Relaxed structures from a DFT study of randomly placed Re atoms on Ni sites in NiAl (Pm-3m); 11.8 per 100 lattice sites, or 24% of the Ni sites

They can include metastable forms, forms that only their symmetry keeps from distorting, and reference structures, such as a clean host or a free molecule. Many lattices were held, and may come from another functional. Learned potentials proposed many of the starting structures, and made any amorphous part.

A periodic cell (106 Al, 81 Ni and 25 Re atoms), relaxed in PBEsol with the lattice free:
212
Lattice="-0.004 -11.7069 5.8109 2.905 -5.854 -11.6249 14.5284 2.9316 2.905" pbc="T T T"
Al 4.397 -7.228 -10.19
Al 10.17 -4.394 -10.152
Re 2.977 -8.791 -8.817
Ni 5.816 -8.747 -8.766
Ni 8.741 -5.852 -8.743
Ni 2.871 -5.835 -8.743
Ni 5.829 -5.81 -8.739
Ni 11.554 -5.793 -8.705
Al 4.432 -10.301 -7.361
Al 4.375 -13.208 -7.315
Al 7.274 -10.259 -7.306
Al 4.328 -7.286 -7.302
Al 7.294 -7.283 -7.32
Al 10.131 -7.306 -7.299
Al 12.964 -7.24 -7.311
Al 4.291 -4.393 -7.284
Al 7.306 -4.404 -7.316
Al 10.171 -4.406 -7.263
Al 13.037 -4.427 -7.263
Al 15.975 -4.368 -7.326
Re 14.531 -8.864 -6.045
Ni 2.914 -8.848 -5.866
Ni 8.723 -8.704 -5.86
Ni 14.523 -5.899 -5.878
Ni 2.937 -14.615 -5.788
Ni 5.808 -14.615 -5.795
Ni 8.712 -11.762 -5.83
Re 2.949 -11.697 -5.811
Ni 5.805 -11.703 -5.834
Re 11.567 -11.737 -5.845
Re 5.844 -8.818 -5.831
Ni 11.556 -8.775 -5.846
Ni 11.535 -5.917 -5.832
Re 5.755 -5.84 -5.793
Ni 8.715 -5.845 -5.802
Ni 2.898 -2.873 -5.795
Re 5.844 -2.93 -5.785
Re 8.784 -2.919 -5.771
Ni 11.626 -2.938 -5.786
Re 14.468 -2.912 -5.819
Re 2.73 -5.872 -5.705
Al 15.992 -4.512 -4.46
Al 4.359 -16.08 -4.359
Al 4.446 -13.131 -4.352
Al 7.301 -10.242 -4.376
Al 10.142 -10.172 -4.382
Al 16.067 -10.242 -4.37
Al 13.03 -7.356 -4.433
Al 10.14 -7.323 -4.358
Al 15.973 -7.348 -4.445
Al 13.004 -4.446 -4.383
Al 15.961 -1.315 -4.396
Al 7.256 -16.097 -4.322
Al 7.221 -13.151 -4.342
Al 10.192 -13.224 -4.304
Al 13.028 -13.241 -4.331
Al 4.394 -10.244 -4.286
Al 12.966 -10.16 -4.309
Al 4.353 -7.438 -4.29
Al 7.309 -7.319 -4.309
Al 10.195 -4.435 -4.311
Al 4.358 -4.334 -4.259
Al 10.232 -1.434 -4.313
Al 13.046 -1.415 -4.316
Al 7.305 -4.419 -4.242
Al 1.369 -4.224 -4.242
Ni 14.528 -8.769 -2.951
Ni 11.63 -14.708 -2.89
Re 2.913 -14.555 -2.917
Ni 5.781 -14.63 -2.892
Ni 8.717 -14.61 -2.897
Ni 14.507 -14.616 -2.88
Ni 2.949 -11.682 -2.895
Re 8.737 -11.679 -2.89
Ni 11.592 -11.697 -2.903
Re 14.499 -11.704 -2.906
Ni 5.859 -8.823 -2.875
Ni 8.737 -8.776 -2.855
Ni 11.574 -8.729 -2.876
Re 2.886 -5.917 -2.867
Ni 5.821 -5.904 -2.862
Ni 11.593 -5.909 -2.926
Re 14.478 -5.914 -2.883
Re 14.705 -2.963 -2.896
Ni 8.788 -2.934 -2.871
Ni 5.799 -2.836 -2.867
Ni 5.865 -11.675 -2.838
Ni 2.938 -8.871 -2.787
Ni 8.756 -5.918 -2.827
Ni 11.646 -2.947 -2.838
Re 2.891 -2.822 -2.841
Al 16.007 -13.173 -1.476
Al 1.445 -10.308 -1.462
Al 7.294 -4.424 -1.469
Al 7.346 -1.428 -1.455
Al 10.159 -1.435 -1.467
Al 13.128 -1.432 -1.451
Al 10.239 -13.166 -1.426
Al 4.378 -13.107 -1.422
Al 7.261 -13.146 -1.446
Al 12.992 -13.142 -1.442
Al 4.39 -10.269 -1.424
Al 7.283 -10.227 -1.398
Al 10.208 -10.213 -1.413
Al 13.036 -10.203 -1.444
Al 15.916 -10.166 -1.438
Al 1.424 -7.41 -1.431
Al 4.396 -7.37 -1.418
Al 13.02 -7.369 -1.426
Al 15.973 -7.361 -1.389
Al 7.274 -7.349 -1.437
Al 10.165 -7.33 -1.421
Al 13.043 -4.454 -1.388
Al 1.44 -4.375 -1.411
Al 4.365 -4.432 -1.421
Al 10.174 -4.438 -1.427
Al 1.46 -1.344 -1.401
Al 4.326 -1.341 -1.37
Al 15.974 -4.615 -1.303
Ni 5.812 -8.812 -0.05
Ni 2.858 -11.662 -0.043
Ni 5.81 -11.692 0.028
Ni 8.778 -11.685 0.012
Ni 14.491 -11.652 -0.017
Ni 2.902 -8.848 -0.001
Ni 8.744 -8.799 0.032
Ni 11.611 -8.761 0
Ni 14.484 -6.012 0.039
Ni 2.845 -5.944 -0.01
Ni 5.844 -5.856 -0.018
Ni 8.713 -5.935 0.012
Ni 11.598 -5.898 0.047
Ni 14.525 -2.969 0.009
Ni 2.921 -2.866 0.031
Re 5.823 -2.902 -0.019
Ni 8.721 -2.929 -0.044
Ni 5.852 0.029 -0.007
Ni 8.746 0.102 -0.003
Re 11.65 0.063 -0.008
Ni 11.655 -11.643 0.06
Ni 14.44 -8.787 0.058
Re 11.623 -2.931 0.135
Ni 2.863 0.094 0.085
Ni 14.529 0.162 0.086
Al 1.429 -13.104 1.436
Al 4.316 -13.106 1.413
Al 1.443 -10.266 1.43
Al 4.336 -10.219 1.419
Al 7.29 -10.212 1.423
Al 10.197 -10.233 1.45
Al 1.443 -7.38 1.411
Al 4.341 -7.39 1.387
Al 7.255 -7.393 1.399
Al 10.169 -7.333 1.449
Al 10.059 -4.494 1.44
Al 1.511 -4.445 1.378
Al 4.308 -4.406 1.41
Al 7.295 -4.395 1.427
Al 7.277 -1.406 1.436
Al 7.33 -13.138 1.498
Al 13.057 -10.221 1.474
Al 15.932 -10.192 1.476
Al 13.04 -7.349 1.48
Al 13.155 -4.521 1.453
Al 4.359 -1.406 1.468
Al 10.059 -1.351 1.458
Al 13.201 -1.366 1.473
Al 10.158 1.508 1.472
Al 13.086 1.55 1.491
Ni 2.827 -8.831 2.849
Ni 2.905 -5.956 2.781
Ni 14.593 -5.957 2.83
Ni 8.636 -5.941 2.844
Ni 8.681 -2.847 2.841
Re 5.823 -11.66 2.898
Ni 8.742 -11.661 2.884
Ni 11.599 -11.664 2.906
Ni 2.9 -11.648 2.905
Ni 14.49 -11.647 2.9
Ni 5.783 -8.794 2.891
Ni 8.794 -8.805 2.851
Ni 14.495 -8.777 2.933
Ni 11.623 -8.749 2.87
Ni 0.044 -5.86 2.853
Re 5.782 -5.89 2.863
Ni 11.591 -5.876 2.884
Ni 14.552 -2.969 2.853
Ni 5.808 -2.93 2.856
Re 11.613 -2.938 2.86
Ni 11.594 0.03 2.889
Ni 14.626 0.082 2.894
Al 13.223 -4.511 4.244
Al 9.992 -4.44 4.2
Al 13.158 -1.408 4.241
Al 7.318 -10.213 4.334
Al 10.172 -10.188 4.331
Al 13.087 -10.166 4.348
Al 7.273 -7.402 4.275
Al 10.17 -7.36 4.305
Al 4.282 -7.337 4.327
Al 7.219 -4.336 4.318
Al 1.456 -10.207 4.37
Al 4.288 -10.223 4.359
Al 13.06 -7.316 4.356
Ni 0.023 -11.657 5.77
Re 5.788 -8.792 5.819
Ni 8.683 -8.773 5.803
Ni 11.604 -8.761 5.828
Ni 14.574 -8.714 5.815
Ni 14.561 -5.893 5.786
Re 11.572 -5.765 5.815
Al 13.107 -7.322 7.243

A periodic cell (106 Al, 81 Ni and 25 Re atoms), relaxed in PBEsol with the lattice free:
212
Lattice="-2.905 5.8355 -11.6685 2.9097 -11.6648 -5.8324 -14.5465 -2.9184 0.0051" pbc="T T T"
Al -13.121 -7.334 -16.102
Al -10.106 -7.307 -16.064
Al -4.342 -7.276 -16.085
Al -7.265 -4.334 -16.066
Al -7.298 -7.312 -16.039
Al -1.502 -4.395 -16.023
Al -4.346 -4.345 -16.015
Re -11.608 -8.794 -14.58
Ni -8.693 -8.814 -14.601
Re -11.62 -5.863 -14.579
Ni -0.009 -5.852 -14.57
Ni -8.701 -5.805 -14.57
Re -8.674 -2.871 -14.55
Re -14.581 -5.882 -14.519
Ni -2.913 -5.853 -14.535
Re -5.827 -5.83 -14.519
Ni -14.549 -2.973 -14.537
Re -11.585 -2.892 -14.548
Ni -5.781 -2.912 -14.507
Ni -2.968 -2.949 -14.524
Al -10.13 -10.255 -13.124
Al -13.102 -10.236 -13.099
Al -10.094 -7.317 -13.085
Al -7.307 -7.327 -13.095
Al -4.408 -7.329 -13.058
Al -1.431 -7.286 -13.096
Al -1.523 -4.462 -13.06
Al -4.374 -1.479 -13.07
Al -1.548 -1.474 -13.086
Al -16.057 -1.403 -13.14
Al -13.098 -1.365 -13.148
Al -10.137 -1.364 -13.063
Al -7.217 -1.412 -13.066
Al -7.228 1.438 -13.08
Al -4.342 1.468 -13.106
Al -13.081 -7.386 -13.036
Al -13.034 -4.384 -13.046
Al -10.139 -4.404 -13.029
Al -7.264 -4.387 -13.02
Al -4.361 -4.393 -13.04
Ni -11.543 -8.822 -11.663
Ni -2.919 -8.744 -11.679
Ni 0.045 -8.701 -11.672
Re -14.583 -2.852 -11.698
Ni -8.672 -2.899 -11.662
Ni -11.617 -2.802 -11.682
Ni -14.573 0.028 -11.727
Ni -5.77 -0.024 -11.658
Ni -11.607 0.092 -11.699
Ni -2.959 0.081 -11.699
Ni -14.539 2.879 -11.683
Ni -8.731 2.926 -11.686
Ni -5.767 2.926 -11.662
Ni -2.908 2.973 -11.678
Ni -8.708 -8.791 -11.646
Ni -5.893 -8.763 -11.615
Ni -11.581 -5.912 -11.645
Ni -8.74 -5.879 -11.561
Ni -5.845 -5.889 -11.624
Ni -2.96 -5.947 -11.624
Ni -0.017 -5.907 -11.631
Ni -2.967 -2.963 -11.629
Ni -5.797 -2.901 -11.602
Ni -8.681 0.068 -11.606
Ni -11.639 2.871 -11.632
Re -14.556 -5.876 -11.519
Al -10.131 -4.383 -10.252
Al -12.98 -4.304 -10.264
Al -10.102 -1.367 -10.287
Al -13.111 -1.341 -10.259
Al -13.087 1.428 -10.25
Al -13.066 -10.236 -10.237
Al -10.113 -10.243 -10.214
Al -7.322 -10.196 -10.17
Al -4.359 -10.152 -10.188
Al -12.965 -7.448 -10.235
Al -10.15 -7.343 -10.196
Al -7.288 -7.331 -10.191
Al -4.402 -7.341 -10.199
Al -1.468 -7.345 -10.231
Al -1.591 -4.548 -10.241
Al -7.261 -4.399 -10.209
Al -4.431 -4.439 -10.198
Al -7.239 -1.417 -10.215
Al -4.392 -1.418 -10.203
Al -1.589 -1.325 -10.232
Al -16.034 1.454 -10.233
Al -10.157 1.484 -10.227
Al -7.262 1.469 -10.242
Al -4.342 1.465 -10.232
Al -1.497 1.537 -10.217
Al -4.356 4.419 -10.228
Ni -0.031 -5.911 -8.873
Re -0.03 -2.962 -8.909
Ni -8.662 -2.896 -8.873
Ni -11.546 -8.834 -8.781
Ni 0.01 -8.76 -8.777
Ni -2.874 -8.713 -8.818
Ni -8.723 -5.876 -8.765
Ni -5.858 -5.923 -8.819
Ni -11.619 -5.834 -8.828
Ni -5.868 -2.9 -8.756
Ni -14.553 -2.812 -8.837
Re -11.559 -2.811 -8.85
Ni -11.614 0.028 -8.841
Ni -5.815 0.046 -8.76
Ni -8.714 0.052 -8.795
Ni -8.747 2.93 -8.797
Re -5.816 2.936 -8.763
Ni -2.923 2.916 -8.763
Re -11.613 -11.676 -8.715
Re -5.857 -11.662 -8.695
Ni -8.715 -8.75 -8.735
Ni -5.849 -8.748 -8.688
Ni -2.963 -5.885 -8.749
Re -2.955 -2.923 -8.749
Ni -14.594 0.018 -8.722
Ni -2.903 0.053 -8.743
Ni -8.728 -11.66 -8.636
Al -13.075 -7.448 -7.491
Al -13.118 -4.243 -7.485
Al -1.438 -10.178 -7.36
Al -10.171 -4.38 -7.386
Al -7.269 -4.354 -7.353
Al -7.278 -1.47 -7.354
Al -10.134 -1.419 -7.358
Al 1.407 -10.185 -7.259
Al -4.351 -10.128 -7.315
Al -10.212 -7.285 -7.346
Al -7.265 -7.304 -7.299
Al -4.393 -7.319 -7.32
Al -1.435 -7.324 -7.347
Al 1.37 -7.32 -7.295
Al -1.418 -4.482 -7.348
Al -4.435 -4.387 -7.308
Al -4.352 -1.456 -7.288
Al -13.117 -1.403 -7.322
Al -1.447 -1.373 -7.323
Al -10.197 1.477 -7.33
Al -7.319 1.499 -7.312
Al -4.298 1.491 -7.292
Al -1.44 1.491 -7.3
Al -10.16 -13.142 -7.217
Al -10.105 -10.223 -7.237
Al -7.294 -10.165 -7.235
Ni -5.796 -11.68 -5.853
Re -2.9 -11.635 -5.873
Ni 0.01 -11.588 -5.854
Ni -2.879 -8.744 -5.886
Ni -5.818 -5.804 -5.887
Ni -14.573 -2.927 -5.87
Ni -8.76 -2.927 -5.869
Ni -5.856 -2.9 -5.851
Re 0.196 -2.941 -5.9
Ni -11.636 0.016 -5.872
Re -8.757 0.004 -5.86
Re -5.764 0.018 -5.853
Ni -11.683 -11.676 -5.809
Ni -8.649 -11.683 -5.8
Ni 2.819 -11.651 -5.837
Re -11.672 -8.782 -5.835
Ni -0.063 -8.758 -5.819
Ni -8.742 -8.707 -5.833
Ni -5.83 -8.733 -5.824
Re -2.902 -5.874 -5.845
Ni -0.007 -5.856 -5.816
Re -11.855 -5.802 -5.785
Re -8.73 -5.802 -5.845
Ni -2.803 -2.968 -5.846
Re -11.639 -2.904 -5.824
Ni -14.507 -0.012 -5.825
Ni -2.849 0.067 -5.842
Al -10.174 -10.229 -4.402
Al -7.229 -10.221 -4.421
Al -4.343 -7.284 -4.369
Al -7.222 -7.227 -4.392
Al -7.271 -4.374 -4.378
Al -4.379 -4.398 -4.407
Al -7.301 -1.495 -4.397
Al -13.073 -1.447 -4.352
Al -4.302 -1.436 -4.42
Al -1.416 -1.404 -4.399
Al -4.325 1.486 -4.371
Al -1.438 1.46 -4.402
Al -10.236 -7.266 -4.295
Al -1.453 -7.332 -4.33
Al 1.385 -7.328 -4.338
Al -10.185 -4.356 -4.282
Al -1.376 -4.415 -4.344
Al -10.217 -1.475 -4.318
Al -13.134 -7.421 -4.194
Al -13.152 -4.22 -4.206
Ni -11.752 -5.783 -2.889
Ni -8.743 -5.789 -2.894
Ni -5.774 -5.821 -2.859
Ni -2.85 -5.84 -2.903
Re -5.829 -2.939 -2.928
Re -2.86 -2.905 -2.922
Ni 0 -2.852 -2.912
Ni -5.829 -0.004 -2.933
Ni -2.868 0.028 -2.937
Ni -0.043 -5.901 -2.823
Ni -14.588 -2.858 -2.818
Ni -11.601 -2.906 -2.83
Ni -8.73 -2.943 -2.839
Al -4.308 -1.426 -1.456
Al -10.199 -4.374 -1.445
Al -7.262 -4.387 -1.43
Al -13.125 -4.331 -1.419
Al -10.193 -1.502 -1.394
Al -7.298 -1.503 -1.423
Al -1.452 -1.416 -1.435

A periodic cell (106 Al, 81 Ni and 25 Re atoms), relaxed in PBEsol with the lattice free:
212
Lattice="0.0003 -5.8297 11.7001 -8.7263 8.7436 5.8493 -11.6421 -8.7488 -2.9275" pbc="T T T"
Al -10.117 -7.362 -1.451
Al -13.142 -7.363 -1.396
Ni -8.66 -2.876 -0.061
Ni -11.631 -8.797 -0.02
Ni -8.668 -5.779 0.005
Ni -14.564 -5.693 -0.02
Ni -5.815 -2.961 0.006
Ni -0.017 -0.015 0.028
Re -11.631 -5.817 0.084
Al -9.966 -7.463 1.284
Al -13.289 -7.348 1.316
Al -10.066 -4.206 1.415
Al -13.079 -1.471 1.434
Al -7.252 -4.354 1.455
Al -4.401 -4.405 1.511
Al -15.998 -4.308 1.47
Al -13.168 -4.267 1.475
Al -10.165 -1.475 1.498
Al -7.241 -1.522 1.519
Al -1.488 -1.471 1.487
Al -4.399 -1.663 1.596
Al -4.4 1.599 1.636
Re -11.516 -5.999 2.69
Ni -11.605 -11.626 2.935
Ni -8.678 -8.772 2.937
Re -11.655 -8.641 2.912
Ni -14.546 -5.791 2.934
Re -8.741 -5.84 2.938
Ni -17.486 -2.889 2.927
Ni -14.553 -2.901 2.919
Ni -11.632 -2.892 2.921
Ni -5.775 -0.069 2.936
Ni -3.006 -0.113 2.912
Re -14.565 -0.014 2.918
Ni -11.669 -0.023 2.926
Ni -8.734 -0.038 2.917
Re -8.688 2.948 2.916
Ni -5.856 -5.82 2.997
Ni -5.825 -3.024 2.979
Ni -2.92 -2.988 2.993
Ni -8.667 -2.914 2.99
Ni -17.424 -0.076 2.969
Ni -5.821 3.048 2.979
Al -13.078 -4.411 4.338
Al -1.454 -1.517 4.346
Al -7.28 1.433 4.344
Al -4.358 1.518 4.349
Al -10.167 -10.187 4.412
Al -7.248 -7.332 4.418
Al -10.187 -4.355 4.401
Al -7.272 -4.388 4.449
Al -4.362 -4.411 4.421
Al -15.981 -4.347 4.409
Al -4.379 -1.578 4.378
Al -18.911 -1.463 4.393
Al -15.984 -1.535 4.386
Al -13.102 -1.456 4.397
Al -10.179 -1.45 4.354
Al -7.271 -1.503 4.366
Al -13.137 1.434 4.43
Al -10.171 1.403 4.38
Al -16.019 1.499 4.402
Al -13.142 4.374 4.354
Al -10.194 4.432 4.387
Al -7.303 4.477 4.41
Al -13.045 -10.237 4.452
Al -10.105 -7.359 4.517
Al -13.161 -7.235 4.466
Ni -14.565 -8.762 5.837
Ni -8.737 -5.87 5.845
Ni -11.638 -5.832 5.842
Ni -5.858 -2.942 5.82
Ni -17.36 -0.117 5.76
Ni -8.7 -0.054 5.758
Ni -14.622 -0.007 5.825
Re -5.813 -0.009 5.829
Ni -8.736 2.959 5.839
Ni -11.576 -11.661 5.899
Ni -8.696 -8.787 5.932
Ni -11.631 -8.706 5.865
Ni -14.584 -5.811 5.887
Ni -5.78 -5.848 5.86
Ni -17.402 -2.865 5.883
Ni -14.546 -2.948 5.866
Re -11.656 -2.915 5.856
Ni -8.761 -2.936 5.867
Ni -2.903 -2.936 5.9
Re -2.912 -0.06 5.854
Ni -11.618 -0.009 5.887
Re -11.657 2.912 5.865
Ni -14.579 2.963 5.85
Re -5.845 2.981 5.862
Ni -11.656 5.82 5.872
Ni -8.756 5.916 5.871
Al -10.165 -10.193 7.314
Al -13.066 -10.139 7.282
Al -16.048 -7.305 7.273
Al -13.085 -7.317 7.285
Al -10.17 -7.294 7.315
Al -7.29 -7.304 7.275
Al -4.342 -7.308 7.263
Al -13.088 -4.388 7.325
Al -10.195 -4.448 7.321
Al -7.289 -4.391 7.253
Al -4.343 -4.354 7.288
Al -16.036 -4.348 7.299
Al -1.477 -4.322 7.347
Al -18.893 -1.47 7.29
Al -15.98 -1.471 7.319
Al -13.162 -1.464 7.318
Al -10.14 -1.416 7.283
Al -7.288 -1.449 7.296
Al -15.967 1.438 7.289
Al -10.122 1.418 7.26
Al -7.299 1.414 7.326
Al -13.176 1.462 7.309
Al -10.196 4.43 7.307
Al -7.281 4.474 7.323
Al -4.393 -1.515 7.353
Al -4.356 1.496 7.373
Ni -5.87 -8.777 8.735
Ni -14.586 -8.722 8.732
Ni -8.706 -8.741 8.731
Ni -17.454 -5.823 8.738
Re -5.807 -5.843 8.735
Ni -5.862 -2.906 8.711
Ni -2.907 -2.836 8.749
Ni -14.566 -0.017 8.728
Re -8.719 2.938 8.744
Ni -8.756 5.867 8.738
Ni -8.734 -11.65 8.818
Ni -11.586 -8.727 8.751
Re -14.563 -5.851 8.764
Ni -11.648 -5.908 8.762
Ni -2.923 -5.866 8.803
Ni -8.729 -5.828 8.76
Ni -14.578 -2.96 8.787
Ni -17.459 -2.86 8.757
Ni -11.601 -2.899 8.765
Re -8.723 -2.91 8.782
Re -11.662 0.018 8.791
Ni -8.75 -0.006 8.813
Ni -5.822 -0.035 8.8
Ni -11.654 2.907 8.761
Ni -5.827 2.961 8.756
Re -11.622 -11.633 8.879
Al -4.349 -7.463 10.109
Al -4.372 -4.229 10.102
Al -7.264 -10.205 10.215
Al -7.252 -7.356 10.197
Al -16.048 -7.292 10.234
Al -13.084 -7.315 10.248
Al -10.166 -7.32 10.192
Al -16.08 -4.391 10.226
Al -13.035 -4.415 10.222
Al -10.227 -4.396 10.238
Al -1.481 -4.366 10.208
Al -18.871 -4.317 10.241
Al -13.119 -1.464 10.213
Al -16.012 -1.442 10.209
Al -4.388 -1.426 10.215
Al -7.236 1.435 10.223
Al -7.229 4.445 10.228
Al -13.122 -10.064 10.264
Al -10.112 -10.117 10.264
Al -7.21 -4.311 10.268
Al -10.197 -1.459 10.291
Al -7.253 -1.446 10.259
Al -13.123 1.48 10.264
Al -10.208 1.469 10.281
Al -10.206 4.41 10.263
Ni -14.602 -8.686 11.716
Ni -11.646 -8.714 11.742
Ni -11.568 -5.942 11.664
Re -8.689 -5.854 11.699
Re -5.662 -5.869 11.736
Ni -17.499 -5.847 11.719
Ni -14.583 -5.847 11.69
Ni -17.449 -2.896 11.665
Re -14.566 -2.935 11.673
Ni -11.696 -2.929 11.675
Ni -8.704 -2.904 11.692
Ni -5.773 -2.869 11.749
Re -2.898 -2.882 11.697
Ni -14.583 -0.025 11.702
Ni -11.652 0.017 11.688
Ni -8.711 0.005 11.712
Ni -5.85 -0.017 11.673
Re -8.699 2.942 11.709
Ni -11.631 2.971 11.711
Re -3.144 -5.847 11.751
Al -16.042 -7.299 13.142
Al -13.057 -4.467 13.081
Al -10.193 -4.403 13.129
Al -13.122 -1.418 13.129
Al -10.176 -1.441 13.093
Al -7.251 -1.409 13.139
Al -18.878 -4.377 13.213
Al -16.085 -4.381 13.161
Al -7.199 -4.351 13.201
Al -16.029 -1.479 13.184
Al -4.377 -1.373 13.17
Al -10.219 1.435 13.153
Al -7.23 1.428 13.153
Ni -11.627 -0.05 14.504
Ni -14.589 -2.934 14.576
Re -11.675 -2.937 14.565
Ni -8.72 0.019 14.638
Ni -5.796 0.054 14.607
Re -8.728 2.9 14.66
Al -10.24 1.417 16.093
Al -7.255 1.453 16.13
